crystal & symmetry & system & theory & remark & result \\
\hline
Sc$_{3}$Ru$_{2}$Co & P4/mmm, no. 123 & (101) surface, 11.9-Å-thick slab & HSE06 hybrid DFT & doubtful: it includes the strain energy of another functional's geometry & specific surface energy 2.35 J/m² \\
ZrTiGe & I4/mmm & (001) surface, 14.8 Å film & HISS & - & DOS near E$_{F}$ (about ±0.2 eV) 0.658 states/eV per atom \\
1T-titanium disulfide & - & - & rVV10 & - & DOS near E$_{F}$ (about ±0.4 eV) 0.254 states/eV per atom \\
Ba$_{2}$ScPd$_{4}$Sn$_{3}$ & P$\bar{4}$m2, no. 115 & neutral palladium vacancy (V$_{\mathrm{Pd}}$) (site 3 of 3), 30-atom supercell & HSE03 & - & DOS near E$_{F}$ (about ±0.4 eV) 0.542 states/eV per atom \\
niobium diarsenide & C2/m, no. 12 & substitutional vanadium impurity at the niobium site, sublattice concentration 1/16 & HSE06 hybrid DFT & doubtful: it includes the strain energy of another functional's geometry & substitutional energy 0.75 eV \\
InBiO$_{4}$ & P2/c, no. 13 & neutral indium on the bismuth site (In$_{\mathrm{Bi}}$), 24-atom supercell & B3LYP & - & calculated largest E$_{g}$ near the Fermi energy 1.854 eV; calculated HOMO-LUMO gap 1.854 eV; M$_{tot}$ per cell 2 μB; largest on-site spin moment 0.813 μB \\
Li$_{5}$NBr$_{2}$ & Immm, no. 71 & - & HISS & - & calculated minimum direct energy gap 4.053 eV \\
4H-SnS2 & P63mc & Pt substituting for Sn, 1 in 8 & MACE-MPA-0 (machine-learned potential) & doubtful: it includes the strain energy of another functional's geometry & substitutional energy 0.07 eV \\